Computed values

## Si2N2O (space group Cmc21), P_Si-H_i associate, charge 0, C1 symmetry, local vibrational mode: the 3rd highest of 4, a bend or wag of H across its bond to P
HSE06 at r2SCAN's lattice results
remark: may lie within the host's longitudinal optical band
ω_harm: 1287 cm-1

## H-terminated 4H-SiC(0001) (one H per surface Si atom), loss peak (mostly the Si-H stretch of SiH bonded to three C) in the infrared difference spectrum (after less before, reacting groups only, field normal to the surface, 20 cm-1 line width) of the step Si-H* + MoO2Cl2 → Si-MoO2Cl* + HCl, cell area 1.0 nm²
r2SCAN+rVV10 results
remark: the product may have lower forms
harmonic vibrational wavenumber ν̃: 2189 cm-1

## hydroxylated (101) face of α-cristobalite SiO2 with 4.9 OH nm⁻² present as single silanols, band of the bend of OH bonded to Si (mixed with the Si-O stretch of OH bonded to Si; one mode per cell) at the reacting site before the step O-HfCl3* + H2S → O-HfCl2(SH)* + HCl (earlier: HfCl4 binds at O-H and loses Cl as HCl), cell area 1.6 nm²
PBEsol results
remark: such values missed their lab check in r2SCAN+rVV10
harmonic vibrational wavenumber ν̃: 908 cm-1

## otherwise H-covered Si(001)-2×1, with its top layer of Ge, band of the rock of BH2 bonded to two Ge (mixed with the twist of BH2 bonded to two Ge; one mode per cell) at the reacting site after the step B2H6(g) → BH3* + BH3(g) (at the two atoms of one dimer (bare Ge and bare Ge)), cell area 2.4 nm²
rev-vdW-DF2 results
remark: the product may have lower forms
harmonic vibrational wavenumber ν̃: 600 cm-1

## hydroxyl-terminated monoclinic HfO2(-111) with 2.3 terminal and 2.3 bridged OH per nm², band of the bend of OH bonded to two Hf (the higher in wavenumber of 2 such; 2 modes per cell) at the reacting site before the step O-H* + WF6 → O-WF5* + HF, cell area 1.3 nm²
r2SCAN+rVV10 results
remark: such values missed their lab check in r2SCAN+rVV10
harmonic band position averaged over modes with intensities as weights: 1084 cm-1
harmonic wavenumber with deuterium substituted for hydrogen: 786 cm-1

## β-Si3N4(0001) with NH2 and NH coverages of 6.0 and 6.0 nm⁻², band of the rock of NH2 bonded to Si (the higher in wavenumber of 2 such; 4 modes per cell) at the reacting site after the step N-H* + MoF6 → N-MoF5* + HF, cell area 1.5 nm²
PBEsol results
remark: such values missed their lab check in r2SCAN+rVV10; the product may have lower forms
harmonic band position averaged over modes with intensities as weights: 866 cm-1

## GaN(0001) slab with its topmost Ga atoms present as 75% Ga–OH and 25% Ga–H2O, band of the O-H stretch of hydrogen-bonded OH2 bonded to Ga (the 2nd highest in wavenumber of 5 such; one mode per cell), cell area 1.0 nm²
PBEsol results
remark: the slab has an unscreened polarization field
harmonic vibrational wavenumber ν̃: 2825 cm-1

## gaseous PH(OH)⁻, singlet, anion of: hydrido(hydroxo)phosphorus
ωB97X-D3(BJ) results
harmonic vibrational frequency of mode 1 of 6 (ascending order): 417 cm-1
harmonic vibrational frequency of mode 2 of 6 (ascending order): 667 cm-1
harmonic vibrational frequency of mode 3 of 6 (ascending order): 918 cm-1
harmonic vibrational frequency of mode 4 of 6 (ascending order): 1007 cm-1
harmonic vibrational frequency of mode 5 of 6 (ascending order): 2242 cm-1
harmonic vibrational frequency of mode 6 of 6 (ascending order): 3908 cm-1

## H/Ge(110) (H-capped everywhere but the reacting site), band of the Ge-H stretch of GeH bonded to four Ge (one mode per cell) at the reacting site after the step GeH3* → GeH* + H2(g) (at two bonded surface atoms (Ge-GeH3 and Ge-H)), cell area 1.4 nm²
PBEsol results
remark: the product may have lower forms
harmonic vibrational wavenumber ν̃: 1964 cm-1

## gaseous InF2Cl⁺, doublet, cation of: chlorodifluoroindium
ωB97X-D3(BJ) results
harmonic vibrational frequency of mode 1 of 6 (ascending order): 56 cm-1
harmonic vibrational frequency of mode 2 of 6 (ascending order): 134 cm-1
harmonic vibrational frequency of mode 3 of 6 (ascending order): 138 cm-1
harmonic vibrational frequency of mode 4 of 6 (ascending order): 211 cm-1
harmonic vibrational frequency of mode 5 of 6 (ascending order): 646 cm-1
harmonic vibrational frequency of mode 6 of 6 (ascending order): 753 cm-1

## hydroxylated β-Ga2O3(010), with 5.8 terminal OH and 5.8 bridging OH per nm², band of the bend of OH bonded to Ga (mixed with the bend of OH bonded to two Ga; the 4th highest in wavenumber of 4 such; 2 modes per cell), 1.4 nm² cell
r2SCAN+rVV10 results
remark: such values missed their lab check in r2SCAN+rVV10; noisy force constants
harmonic band position averaged over modes with intensities as weights: 784 cm-1
harmonic wavenumber with deuterium substituted for hydrogen: 586 cm-1

## Si0.5Ge0.5(100), with OH on each dimer's Si and H on its Ge, on alternate sides of the row, band of the Ge-H stretch of GeH bonded to Ge and two Si (mixed with the Ge-H stretch of GeH bonded to two Ge and Si; 2 modes per cell), cell area 1.2 nm²
rev-vdW-DF2 results
remark: one random arrangement of the alloy
harmonic band position averaged over modes with intensities as weights: 1947 cm-1

## 2H-MoS2 (space group P63/mmc), F_S-H_i associate, 2H polytype, at the measured lattice, charge 0, Cs symmetry, local vibrational mode: the 2nd highest of 3
HSE06 results
ω_harm: 831 cm-1

## A-type La2O3, Zr_La-O_i associate, charge -1, C3 but nearly C3v symmetry, local vibrational mode: the highest of 2, an asymmetric Zr-O-O stretch
r2SCAN results
remark: its lab check passed, but had no case like this
ω_harm: 742 cm-1
ω_harm (¹⁶O→¹⁸O at defect O): 715 cm-1
localized-mode frequency in the harmonic approximation with an O at 2.43 Å from the defect's O labeled as ¹⁸O rather than ¹⁶O: 737 cm-1

## cubic BN, N_i, charge -1, D2d symmetry, local vibrational mode: the 2nd highest of 2, degenerate
HSE06 at r2SCAN's lattice results
ω_harm: 1527 cm-1